HSE06 hybrid DFT predicts that CsCl-type GaRu has a calculated band gap of 0.00 eV.
r2SCAN meta-GGA predicts that Mo₂CaO₅ in Pmmn, No. 59 has a calculated band gap of 0.00 eV.
PBEsol+D3 gives Al₅Sb₃Te₃ in Pmm2, No. 25 (+1.5% isotropic strain within the (001) plane) a calculated band gap of 0.72 eV.
HSE06 hybrid DFT gives Ca4HgTe4S in Immm a calculated band gap of 0.87 eV.
GW (G₀W₀@r2SCAN) gives K₂TeBrCl₅ in I4mm, No. 107 (+2.4% axial strain in the [100] direction) a calculated band gap of 3.95 eV.
GGA-PBEsol gives Ca2Ag7AuP4 in Pm (-2.4% biaxial strain in the (001) plane) a calculated band gap of 0.00 eV.
SG4 predicts that Sn₂ZnCa₂ in C2/m, No. 12 has a calculated band gap of 0.00 eV.
HSE06 hybrid DFT predicts that HgMgSi₂P₄ in I-4, No. 82 has a calculated band gap of 2.17 eV.